Computed values

- α-quartz silica, complex of an Al-for-Si substitution and an O-site vacancy, total spin moment of 1 μB in the 0 charge state and 0 μB in the -1 charge state: HSE06 (remark: one charge is never the lowest (negative U); such energies were too low in their lab check) vertical PL energy, conduction band electron captured by the defect at q = 0 2.08 eV, vertical photoionisation energy for electron release from charge state -1 5.98 eV, vertical photoluminescence energy for hole capture at charge -1 1.84 eV, E_opt (vertical), hole photoionization to the valence band from charge 0 5.74 eV
- β-silicon nitride (No. 176), complex of a C-for-N substitution and a N-site vacancy, on N bonded to 3 Si at 1.73 Å on average and N bonded to 3 Si at 1.74 Å on average, magnetization 0 μB per cell at charge +2 and 1 μB per cell at charge +1, not the lowest-energy form at charge +1: r2SCAN (remark: one charge is never the lowest (negative U); such energies were too low in their lab check) vertical PL energy, conduction band electron captured by the defect at q = +2 2.23 eV, E_opt (vertical), hole photoionization to the valence band from charge +2 2.76 eV
- diamond cubic silicon (No. 227), complex of substitutional Sb and substitutional Te, total spin moment of 0 μB in the +3 charge state and 1 μB in the +2 charge state: HISS (remark: the pair isn't bound at some charges; such values missed their lab check) vertical PL energy, conduction band electron captured by the defect at q = +3 0.96 eV, E_opt (vertical), hole photoionization to the valence band from charge +3 0.45 eV
- monoclinic HfO2 (P21/c), Ti on Hf's site next to interstitial N, net spin 0 μB at charge +3 and 1 μB at charge +2, in a metastable form at charge +3: HSE06 (remark: such energies were too low in their lab check) vertical PL energy, conduction band electron captured by the defect at q = +3 3.00 eV
- wurtzite GaN (P63mc), Mn on Ga's site next to S on N's site, net spin 4 μB at charge +1 and 5 μB at charge 0, in a metastable form at charge +1: DD-r2SCAN (remark: such values missed their lab check) vertical PL energy, conduction band electron captured by the defect at q = +1 1.63 eV, vertical photoionisation energy for electron release from charge state 0 3.01 eV, vertical photoluminescence energy for hole capture at charge 0 0.68 eV, E_opt (vertical), hole photoionization to the valence band from charge +1 2.06 eV
- corundum (aluminum oxide), complex of a C-for-O substitution and an O-site vacancy, M_tot = 0 μ_B at q = +2, M_tot = 1 μ_B at q = +1, metastable state at q = +2: r2SCAN (remark: a lower electronic state was found; such energies were too low in their lab check) vertical PL energy, conduction band electron captured by the defect at q = +2 2.27 eV, vertical photoionisation energy for electron release from charge state +1 6.67 eV, vertical photoluminescence energy for hole capture at charge +1 0.48 eV, E_opt (vertical), hole photoionization to the valence band from charge +2 4.88 eV
- HfZrO4 (HZO) (No. 7), Ta-for-Hf substitution, total spin moment of 2 μB in the -1 charge state and 1 μB in the -2 charge state: HSE06 (remark: one charge is never the lowest (negative U); the host also self-traps holes; such energies were too low in their lab check) vertical photoluminescence energy for hole capture at charge -2 3.65 eV
- beta-Ga2O3 (C2/m), N on O's site next to interstitial H, on the O site with 3 Ga neighbours at a mean 1.91 Å, net spin 1 μB at charge +3 and 0 μB at charge +2, in a metastable form at charge +2: DD-r2SCAN (remark: the pair isn't bound at some charges; the host also self-traps holes; such values missed their lab check) vertical photoluminescence energy for hole capture at charge +2 0.75 eV, E_opt (vertical), hole photoionization to the valence band from charge +3 4.25 eV
- zincblende gallium phosphide, Ir-for-Ga substitution, total spin moment of 3 μB in the -1 charge state and 2 μB in the -2 charge state: r2SCAN (remark: the spin is unsure; such energies were too low in their lab check) vertical PL energy, conduction band electron captured by the defect at q = -1 0.12 eV, vertical photoionisation energy for electron release from charge state -2 0.49 eV, vertical photoluminescence energy for hole capture at charge -2 1.36 eV, E_opt (vertical), hole photoionization to the valence band from charge -1 1.72 eV
- wurtzite aluminum nitride (No. 186), Pt-for-Al substitution, total spin moment of 3 μB in the 0 charge state and 2 μB in the -1 charge state: HISS (remark: such values missed their lab check) vertical PL energy, conduction band electron captured by the defect at q = 0 2.74 eV, vertical photoionisation energy for electron release from charge state -1 4.04 eV, vertical photoluminescence energy for hole capture at charge -1 2.58 eV, E_opt (vertical), hole photoionization to the valence band from charge 0 3.88 eV
- 4H-silicon carbide (No. 186), complex of a Cl-for-C substitution and F in an interstitial position, h configuration on the C sublattice, M(q = +1) = 1 μ_B, M(q = 0) = 0 μ_B: DD-r2SCAN (remark: such values missed their lab check) vertical PL energy, conduction band electron captured by the defect at q = +1 0.48 eV, vertical photoionisation energy for electron release from charge state 0 1.28 eV, vertical photoluminescence energy for hole capture at charge 0 2.22 eV, E_opt (vertical), hole photoionization to the valence band from charge +1 3.03 eV